Calculated properties

BLYP run on Rb2AsBr5 (I4mm) finished: mh* (harmonic average over directions) = 3.219 m_0, GH = 3.54 GPa, aggregate Young's modulus Y (VRH) = 9.05 GPa, single-crystal elastic constant C11 = 12.22 GPa, single-crystal elastic constant C12 = 4.16 GPa, single-crystal elastic constant C13 = 4.39 GPa
HLE17 run on K2AuAs (No. 63) (remark: doubtful) finished: mh* (harmonic average over directions) = 2.059 m_0
mBEEF run on LaYCN2O2 (No. 156) (remark: doubtful) finished: mh* (harmonic average over directions) = 2.898 m_0
HISS run on Fr2MnI6 (No. 225) (remark: doubtful) finished: mh* (harmonic average over directions) = 0.811 m_0
DFT-PBEsol run on Li3AuSe2 (No. 167) finished: mh* (harmonic average over directions) = 0.580 m_0, GH = 16.49 GPa, aggregate Young's modulus Y (VRH) = 42.68 GPa, single-crystal elastic constant C11 = 46.42 GPa, single-crystal elastic constant C12 = 22.90 GPa
DFT (LDA) run on CsRbMg2Cl6 (No. 225) (remark: doubtful) finished: mh* (harmonic average over directions) = 1.136 m_0
r2SCAN+SOC run on Rb4Br3I (No. 65) (remark: doubtful) finished: mh* (harmonic average over directions) = 1.762 m_0
mBJ run on LiAgAl2S4 (No. 82) finished: mh* (harmonic average over directions) = 2.037 m_0
DFT-r2SCAN run on YSc2In3Se6 (No. 12) finished: mh* (harmonic average over directions) = 0.217 m_0, maximum phonon frequency at Γ (simulation cell) = 249.3 cm⁻¹, energy relative to the composition-weighted average of ScInSe2 and YInSe2 in their R-3m forms = 5.216 meV atom⁻¹
DFT-HSE06 run on Na3LiCl4 (Imm2) finished: mh* (harmonic average over directions) = 1.352 m_0, GH = 6.13 GPa, aggregate Young's modulus Y (VRH) = 16.76 GPa, maximum phonon frequency at Γ (simulation cell) = 291.5 cm⁻¹, energy relative to the composition-weighted average of LiCl and NaCl in their P63/mmc forms = 18.86 meV atom⁻¹, Poisson's ratio (Hill) = 0.366
r2SCAN+SOC run on RaMgAsH (No. 156) finished: mh* (harmonic average over directions) = 0.749 m_0
GLLB-SC run on BaCaPI (No. 160) (remark: doubtful) finished: mh* (harmonic average over directions) = 1.044 m_0
DFT-HSE06 run on Sr6SnGeO2 (No. 225) (remark: doubtful: the gap is so narrow that the bands may be inverted) finished: mh* (harmonic average over directions) = 0.051 m_0
DFT-r2SCAN run on Pb4Se2TeS (No. 8) (remark: doubtful) finished: mh* (harmonic average over directions) = 0.152 m_0
DFT-r2SCAN run on B3N2P (No. 119) (remark: doubtful) finished: mh* (harmonic average over directions) = 0.283 m_0
DFT-r2SCAN run on In5Al2Sb7 (R3m) finished: mh* (harmonic average over directions) = 0.078 m_0
SCAN run on PbCdSe2 (No. 115) (remark: doubtful) finished: mh* (harmonic average over directions) = 0.751 m_0
r2SCAN+D4 run on Ca2AgInTe4 (No. 121) (remark: doubtful) finished: mh* (harmonic average over directions) = 1.749 m_0
DFT-r2SCAN run on CuGa2AsS2 (No. 119) finished: mh* (harmonic average over directions) = 0.253 m_0
DFT-PBEsol run on PB3O6 (No. 5) finished: mh* (harmonic average over directions) = 5.019 m_0
r2SCAN+D3(BJ)-ATM run on ScCuSe2 (No. 62) finished: mh* (harmonic average over directions) = 0.368 m_0
mBJ run on Hg2Zn2Se3Te (No. 6) finished: mh* (harmonic average over directions) = 0.276 m_0
DFT-PBEsol run on Zn7Se6Te (No. 44) finished: mh* (harmonic average over directions) = 0.265 m_0, GH = 28.05 GPa, aggregate Young's modulus Y (VRH) = 73.18 GPa, Poisson's ratio (Hill) = 0.305, polycrystalline P-wave velocity = 4.284 km/s, transverse elastic wave velocity in the polycrystal = 2.271 km/s
DFT-r2SCAN run on CaMg2Se2S (No. 44) finished: mh* (harmonic average over directions) = 0.477 m_0, maximum phonon frequency at Γ (simulation cell) = 266.4 cm⁻¹, energy relative to the composition-weighted average of CaMg2S3 and CaMg2Se3 in their Immm forms = 8.697 meV atom⁻¹